Calculated properties

Ar at the Σ13 (510)[001] symmetric tilt grain boundary in bcc Mo, one solute atom per 0.76 nm² | r²SCAN (remark: only its sign was checked against measurements) | Rice-Wang change in work of separation per solute atom, solute left in its as-cleaved position (negative if embrittling) -5.88 eV | change in work of separation per unit area (solute left in its as-cleaved position) -1.24 J/m²